Formula; Symmetry; Case; Functional; Remark; Result
IrPb; Cmcm; -; DFT-LDA; -; mean density of states in a window of roughly ±0.4 eV centred on E_F 0.567 states/eV per atom
NbW2MoSe8; Imm2; -; GFN1-xTB (tight binding); -; mean density of states in a window of roughly ±0.4 eV centred on E_F 0.482 states/eV per atom
monoclinic Ag8In3; C2/m; +1.2% shear strain between [100] and [010]; BEEF-vdW; -; mean density of states in a window of roughly ±0.4 eV centred on E_F 0.280 states/eV per atom
monoclinic TiVCr2N4; P2/m; -; DFT (PBEsol); doubtful: it relaxed to a cell whose proportions differ from the given one's by over 8%; "mean density of states in a window of roughly ±0.4 eV centred on E_F 0.555 states/eV per atom; spin polarization P close to the Fermi level 13.33 %; largest atomic spin magnetic moment 2.239 μ_B; energy relative to the Pmmm ordering -3.978 meV per atom"
trigonal WNbSeTe3; P3m1; +0.75% shear strain between [1-100] and [11-20]; r2SCAN+rVV10; -; "mean density of states in a window of roughly ±0.4 eV centred on E_F 0.460 states/eV per atom; elastic strain energy 0.179 meV per atom; stress in shear 0.293 GPa"
orthorhombic Ag12CuAu; Cmmm; +0.5% uniaxial strain along [100]; DFT (PBEsol); -; mean density of states in a window of roughly ±0.4 eV centred on E_F 0.264 states/eV per atom
CV2; Pbcn; at 2.5 GPa; r2SCAN meta-GGA; -; mean density of states in a window of roughly ±0.4 eV centred on E_F 0.577 states/eV per atom
monoclinic Ba2Mg4NiPt; Pm; -; r2SCAN meta-GGA; -; mean density of states in a window of roughly ±0.4 eV centred on E_F 0.573 states/eV per atom